formula & case & functional & remark & quadrupole coupling eQVzz/h of ⁷⁵As [MHz] & field-gradient asymmetry η & net spin on the atom (in its Voronoi cell) [electrons] & net s spin on the atom (in its PAW sphere) [electrons] & net p spin on the atom (in its PAW sphere) [electrons] \\
\hline
As1 Ga1 & Ir incorporated on the Ga sublattice, charge +1, spin 1/2, about C3v symmetry, nucleus: As with 4 Ga at 2.45 to 2.46 Å, 6.14 Å from the atom with the most spin, mean of 3 alike & DFT-HSE06 & sensitive to the k-mesh & 13.8 & 0.00 & 0.016 & 0.002 & 0.008 \\